First-principles data

According to GGA-PBEsol, TaNb2O6 (space group P42/mnm) has a density of 7.28 g/cm³, an energy above competing phases of 31 meV/atom and a states at Fermi level of 0.24 per eV per atom.
According to r²SCAN, Sr4GeSi3O16H8 (space group P1) has a density of 3.62 g/cm³, an energy above competing phases of 3 meV/atom and a cohesive energy of 5.09 eV/atom.
According to r²SCAN, Yb (space group Fm-3m) has a density of 8.44 g/cm³, an energy above competing phases of 34 meV/atom and a states at Fermi level of 0.90 per eV per atom. Experiment gives Yb (cubic close packed, Fm-3m) a density of 7.01 g/cm³ (293 K).
According to r2SCAN+rVV10, Al7Ga6Sb13 (space group R3) has a density of 4.85 g/cm³, an energy above competing phases of 3 meV/atom and a cohesive energy of 3.33 eV/atom.